DFT results

* Sn2Au3Ni6Pd (P-3m1, #164): rMS-RPBEl density of states N(E) averaged over approximately E_F ± 0.4 eV 0.719 states/eV per atom